First-principles data

Compound; Space group; Case; Method; Remark; Result
ordered Hf0.5Zr0.5TaV2Ge2; I4mm, #107; -; BLYP; doubtful: it includes the strain energy of another functional's geometry; excess enthalpy over a mechanical mixture of P4mm HfTaV2Ge2 and P4mm ZrTaV2Ge2 0.252 meV atom⁻¹
Ti2ZrMg3N6; C2/m, #12; -; RPA@r2SCAN; -; excess enthalpy over a mechanical mixture of R-3m MgTiN2 and R-3m MgZrN2 26.73 meV atom⁻¹
Ag3Au; I4/mmm, #139; -; EAM (force field); -; lowest zone-centre optic mode frequency (negative when imaginary) 101.1 cm^-1
ZnMg5O6; P4/mmm, #123; biaxial ε∥ = +3%, (001) plane; mBJ; -; calculated Eg (direct) 5.615 eV
Ta2W2Ru; I4/mmm; -; DFT-PBEsol; -; bulk resistivity at room temperature 36 μΩ-cm
Sc2AgP2O; C2/m; -; DFT-HSE06; doubtful: it includes the strain energy of another functional's geometry; ΔEf -1.6 eV per atom
TiMo2Ga; P4/mmm; -; r2SCAN-L; -; electronic density of states near the Fermi level (within about 0.2 eV) 0.533 states/eV per atom
Au2TaMg; P4/mmm, #123; -; HSE03; -; calculated energy band gap 0.0 eV
AuInAg; R-3m; -; DFT-PBEsol; without LO-TO splitting; highest-frequency Γ mode without LO–TO splitting 153 cm^-1
Sc3K3Se2STe3; Cm, #8; -; DFT (LDA); -; cell volume per atom 26 Å³/atom
Cs2N3I; P4/mbm, #127; -; DFT-PBEsol; doubtful; harmonic mean of the directional hole effective masses 1.464 m_0
Al4Co3Ru; P4/mmm, #123; -; SCAN; -; electronic density of states near the Fermi level (within about 0.2 eV) 0.295 states/eV per atom
Al2BeTe3Se; P1, #1; -; DFT-HSE06; -; calculated energy band gap 2.4 eV
BiTe3; P4/mmm, #123; -; DFT-PBEsol; -; lowest zone-centre optic mode frequency (negative when imaginary) 37.90 cm^-1
In4GaP2Sb3; R3m; -2% biaxial strain in the (0001) plane; DFT-r2SCAN; -; cell volume per atom 29 Å³/atom
ordered In0.6Al0.4P0.4Sb0.6; R3m, #160; biaxial ε∥ = +1.5%, (0001) plane; DFT-PBEsol; -; lowest zone-centre optic mode frequency (negative when imaginary) 29.28 cm^-1